{"formula": "SnGeO4", "sg": "I-4m2", "case": "substitutional Bi impurity at the Sn site, substituted fraction x = 1/5", "xc": "DFT-r2SCAN", "calculated gap between the highest occupied and lowest unoccupied levels [eV]": 0.000}
{"formula": "Mo4S6TeSe", "sg": "Cm", "case": "neutral vacancy on the Mo sublattice (site 4 of 4), 24-site supercell", "xc": "r²SCAN+rVV10", "calculated gap between the highest occupied and lowest unoccupied levels [eV]": 0.000}
{"formula": "GaB5As6", "sg": "Pmm2", "case": "neutral antisite Ga on the As sublattice (site 3 of 4), 24-site supercell", "xc": "DFT-PBEsol", "calculated gap between the highest occupied and lowest unoccupied levels [eV]": 0.000}
{"formula": "SnSi3Ge4", "sg": "Cm", "case": "Ga substituting for Si (next to 3 Ge and 1 Si), 8.33% Ga", "xc": "RPBE", "calculated gap between the highest occupied and lowest unoccupied levels [eV]": 0.000}
{"formula": "HgCdSSe", "sg": "R3m", "case": "substitutional Cu impurity at the Cd site, x_Cu = 25%", "xc": "DFT-PBE", "calculated gap between the highest occupied and lowest unoccupied levels [eV]": 0.000}
{"formula": "AlIn5N4As2", "sg": "Cm", "case": "substitutional Si impurity at the In site (next to 4 N), substituted fraction x = 1/15", "xc": "r²SCAN+rVV10+SOC", "calculated gap between the highest occupied and lowest unoccupied levels [eV]": 0.000}
{"formula": "Bi2Sb2SeTe5", "case": "neutral vacancy on the Te sublattice (site 3 of 5) in a sheet, 20-site supercell", "xc": "DFT-HSE06", "remark": "doubtful: the step to a band edge, which was taken from another method's bands, may not hold here", "calculated gap between the highest occupied and lowest unoccupied levels [eV]": 0.019}
{"formula": "SiSn", "sg": "F-43m", "case": "substitutional As impurity at the Sn site, substituted fraction x = 1/16", "xc": "optB86b-vdW", "calculated gap between the highest occupied and lowest unoccupied levels [eV]": 0.000}
{"formula": "BiSb3Te6", "sg": "Cm", "xc": "HSEsol", "calculated gap between the highest occupied and lowest unoccupied levels [eV]": 0.196}
{"formula": "alpha-As", "case": "substitutional Te impurity, substituted fraction x = 1/32", "xc": "PBE+D3(BJ)", "calculated gap between the highest occupied and lowest unoccupied levels [eV]": 0.000}
{"formula": "MoWS2Se2", "sg": "P3m1", "case": "substitutional Sc impurity at the W site (site 2 of 2), substituted fraction x = 1/8", "xc": "r²SCAN+D3(BJ)", "calculated gap between the highest occupied and lowest unoccupied levels [eV]": 0.000}
{"formula": "cubic Mg2Ge", "case": "neutral vacancy on the Ge sublattice, 24-site supercell", "xc": "r²SCAN0", "calculated gap between the highest occupied and lowest unoccupied levels [eV]": 0.000}